When K2NaCl3 [I4/mmm] (-3% biaxial strain in the (001) plane) is calculated with PBE+D3(BJ), the effective mass of electrons is 0.43 m₀.
When rhombohedral sodium tantalum selenide (NaTaSe3) [R3c] is calculated with DFT-PBEsol (remark: doubtful), the effective mass of electrons is 0.47 m₀.
We ran LAK on tetragonal BaO2 and found that its effective mass of electrons is 0.58 m₀.
When monoclinic SiGe [C2/c] (at 2 GPa) is calculated with DFT-PBE (remark: doubtful), the effective mass of electrons is 0.27 m₀.